First-principles data

Crystal  Space group  System  Functional  Remark  Result
a-Ga-Zn-O (cation ratio Ga:Zn = 1:5)  -  Ga atom (with a share of the trapped electrons; neighbours O at 1.93, 1.96 and 2.03 Å; nearest metal Zn at 2.43 Å; 2.77 Å from the defect) at interstitial H (charge -1; as a hydroxyl; nearest metals Zn at 2.4 Å, Zn at 2.6 Å, Zn at 2.7 Å, Zn at 2.7 Å and Zn at 2.7 Å)  HSE06 ΔSCF on r2SCAN geometries  not checked against measurements; a learned potential made the glass; metals trap two of the electrons, and in HSE06 such forms are almost never as stable as charge +1; includes a lasting rearrangement of the glass; without the cell's charged background, about 0.2 eV higher per unit of positive charge  core-level Ga 2p binding-energy shift (relative to its element's mean in the defect-free film) -0.35 eV
GaN(10-10) with one NH2 on each top Ga and one H on each top N, after adsorption of 4.1 HF per nm²  -  A = 0.99 nm² per surface cell  r2SCAN+rVV10  -  highest occupied level of the slab's upper half (relative to vacuum) -5.21 eV; lowest unoccupied level of the slab's upper half (relative to vacuum) -2.28 eV
hafnium monocarbide (HfC)  Fm-3m  Ir incorporated on the C sublattice, Δμi ≤ 0 and vacancy E_f ≥ 0 as the only bounds on the rich limits, no limits from other compounds  RPBE on r2SCAN geometries  not checked against measurements  solution energy (Hf-rich, Ir from bulk Ir) 4.15 eV; solution energy (C-rich, Ir from bulk Ir) 5.27 eV
a-In-Ga-O (cation ratio In:Ga = 2:1)  -  O atom (bonded to 3 In and 1 Ga; 2.57 Å from the defect) at an O vacancy holding one H (charge -1; as H on metal; the missing O was bonded to 2 In and 1 Ga; nearest metals In at 1.6 Å, Ga at 1.8 Å, In at 2.2 Å, In at 3.5 Å and In at 3.5 Å)  LAK on r2SCAN geometries  such values missed their lab check; a learned potential made the glass; it may ionize in a larger cell; metals trap two of the electrons, and in HSE06 such forms are almost never as stable as charge +1  quadrupole coupling C_Q of ¹⁷O -2.65 MHz
Si3H8 on Si-terminated C54 TiSi2(111) with a preadsorbed fluorine density of 13.2 × 10¹⁴ atoms/cm²  -  lateral cell area: 1.36 nm²  r2SCAN+rVV10//rev-vdW-DF2  the same calculation in rev-vdW-DF2 missed its lab check on clean surfaces; the surface itself rearranges; the layer rearranges into a lower form than its reference; it may split as it lands; an adsorbed state may be short-lived; the layer has a lower arrangement that the search missed; the search may have missed a lower arrangement of the layer; may include a further rebuilding of the surface; the layer is metastable; it binds differently on the clean surface  change in adsorption energy from the clean surface (positive if weaker) 0.39 eV
hydroxylated α-Al2O3(0001) (5.1 terminal OH/nm², 5.1 bridging OH/nm²)  -  C atom (bonded to O and 2 C; one of 2 alike) of intact adsorbed acetylacetone (enol), surface coverage 0.73 nm⁻²  r2SCAN on r2SCAN+rVV10 geometries  a bond of the surface opens  Bader charge of C (ground state) 0.59 e
amorphous SiO2 with 4.1 OH per nm²  -  band of the Si-O stretch of O bonded to Hf and Si (the higher in wavenumber of 2 such; one mode per cell) at the reacting site before the step O-H* + (O)2Hf(C5H5)(NMe2)* → (O)3Hf(C5H5)* + HNMe2 (earlier: HfCp(NMe2)3 binds at O-H and loses NMe2 as HNMe2, then the grafted group loses NMe2 as HNMe2 to another O-H), 1.5 nm² cell  r2SCAN+rVV10  one small patch, and a learned potential made the glass  mean length of the stretching bonds 1.608 Å; Cartesian force constant between the bond's two atoms (along the bond) 26.5 eV/Å²; share of the named motion in the band 53 %
fluorinated rutile SnO2(110) surface with F coverage of 9.3 nm⁻²  -  reaction Sn* + NMe3(g) → Sn(NMe3)* at a top Sn atom (originally bonded to 5 O and 1 F), A = 1.29 nm² per surface cell  r2SCAN+rVV10  not checked against measurements; a state may be metastable; sensitive to the slab's thickness  reaction energy of the ligand's uptake -0.47 eV
a-In-Ga-O (cation ratio In:Ga = 1:1)  -  O atom (neighbours Ga at 1.88 Å (which has 4 O), Ga at 1.89 Å (5 O), Ga at 1.92 Å (4 O); 2.36 Å from the defect) at interstitial H (charge -1; as H on metal; nearest metals Ga at 1.7 Å, Ga at 2.0 Å, In at 3.1 Å, In at 3.1 Å and In at 3.3 Å)  LAK on r2SCAN geometries  such values missed their lab check; a learned potential made the glass; usually not the lowest form at this charge  quadrupole coupling C_Q of ¹⁷O 4.06 MHz; field-gradient asymmetry η 0.35
HfZrO4  Pc  S on O's site, polar orthorhombic phase, Hf and Zr in alternate (001) planes, charge +1, spin 1/2, on the O site with 2 Hf and 1 Zr at a mean 2.11 Å, about C1 symmetry, nucleus: O with 2 Hf at 2.05 to 2.26 Å and 1 Zr at 2.17 Å, 2.74 Å from the atom with the most spin  HSE06 hybrid DFT  this charge is never the stable one  net p spin on the atom (in its PAW sphere) 0.092 electrons
the gas-phase ligand exchange HfCl4 + SiF4 → HfCl3F + SiClF3  -  -  PW6B95-D3(BJ)//ωB97X-D3(BJ)  not checked against measurements  reaction enthalpy at 298 K 34.3 kJ/mol
Cu  Fm-3m  randomly placed Ni atoms on Cu sites, 25.0 per 100 lattice sites  DFT (PBEsol)  -  shortest distance from Ni to the nearest Ni 2.42 Å; shortest distance from Ni to the nearest Cu 2.44 Å; shortest distance from Cu to the nearest Cu 2.46 Å